Calculated properties

RbMoF4 (P21/c) | r2SCAN+U shifted to the HSE06 gap | refractive index at long wavelengths: 1.57 | electronic permittivity: 2.46 | refractive index at 589 nm: 1.59 | birefringence at long wavelengths: 0.034 | birefringence at 589 nm: 0.034 | Abbe number: 51
RbK2ZrF7 (Cm, no. 8) | r2SCAN shifted to the HSE06 gap | refractive index at long wavelengths: 1.43 | electronic permittivity: 2.04 | refractive index at 589 nm: 1.43 | birefringence at long wavelengths: 0.002 | birefringence at 589 nm: 0.002 | Abbe number: 87
KSrMnCl6 (C2/c) | r2SCAN+U+rVV10 shifted to the HSE06 gap | refractive index at long wavelengths: 1.74 | electronic permittivity: 3.01 | refractive index at 589 nm: 1.80 | birefringence at long wavelengths: 0.147 | birefringence at 589 nm: 0.243 | onset of direct absorption at 1 per μm: 1.88 eV
SrZnPuO5 (C2/c) | r2SCAN shifted to the HSE06 gap | refractive index at long wavelengths: 2.10 | electronic permittivity: 4.43 | refractive index at 589 nm: 2.25 | birefringence at long wavelengths: 0.067 | birefringence at 589 nm: 0.242 | onset of direct absorption at 1 per μm: 2.51 eV
C16H10N4O8Zn2 (P2_1/c, no. 14) | r2SCAN+rVV10 shifted to the HSE06 gap | refractive index at long wavelengths: 1.77 | electronic permittivity: 3.13 | refractive index at 589 nm: 1.84 | birefringence at long wavelengths: 0.425 | birefringence at 589 nm: 0.521 | Abbe number: 13
Ba3Ni6V2O8(AsO4)4 (P1, no. 1) | r2SCAN+U shifted to the HSE06 gap | refractive index at long wavelengths: 1.92 | electronic permittivity: 3.69 | refractive index at 589 nm: 1.96 | birefringence at long wavelengths: 0.007 | birefringence at 589 nm: 0.009 | Abbe number: 32
Sr2ScSbO6 (I4/m, no. 87) | r2SCAN shifted to the HSE06 gap | refractive index at long wavelengths: 1.90 | electronic permittivity: 3.60 | refractive index at 589 nm: 1.93 | birefringence at long wavelengths: 0.014 | birefringence at 589 nm: 0.015 | Abbe number: 47
CeTaO4 (I4_1/a, no. 88) | r2SCAN+U shifted to the HSE06 gap | refractive index at long wavelengths: 1.96 | electronic permittivity: 3.86 | refractive index at 589 nm: 1.99 | birefringence at long wavelengths: 0.035 | birefringence at 589 nm: 0.035 | Abbe number: 49
Ag3CuI4 (I-42m) | r2SCAN+rVV10 shifted to the HSE06 gap | refractive index at long wavelengths: 2.19 | electronic permittivity: 4.78 | refractive index at 589 nm: 2.32 | birefringence at long wavelengths: 0.004 | birefringence at 589 nm: 0.006 | onset of direct absorption at 1 per μm: 2.45 eV
Na2BiInCl6 (R3, no. 146) | r2SCAN shifted to the HSE06 gap with spin–orbit coupling | refractive index at long wavelengths: 1.97 | electronic permittivity: 3.89 | refractive index at 589 nm: 2.10 | birefringence at long wavelengths: 0.002 | birefringence at 589 nm: 0.007 | onset of direct absorption at 1 per μm: 2.71 eV
RbTlCa2F6 (Fm-3m) | r2SCAN shifted to the HSE06 gap | refractive index at long wavelengths: 1.57 | electronic permittivity: 2.47 | refractive index at 589 nm: 1.59 | Abbe number: 48 | onset of direct absorption at 1 per μm: 6.79 eV | calculated onset above band gap: 0.10 eV
Na6UO6 (R-3, no. 148) | r2SCAN shifted to the HSE06 gap with spin–orbit coupling | refractive index at long wavelengths: 1.72 | electronic permittivity: 2.96 | refractive index at 589 nm: 1.76 | birefringence at long wavelengths: 0.015 | birefringence at 589 nm: 0.017 | Abbe number: 29